At the BEEF-vdW level, Co2NiAl (#225) shows a mean atomic volume of 11.5 Å³ per atom.
According to PET-OMAD-S (machine-learned potential), Hf3ZrCN2 (R3m) (+4.5% uniaxial strain along [11-20]) has a mean atomic volume of 13.8 Å³ per atom.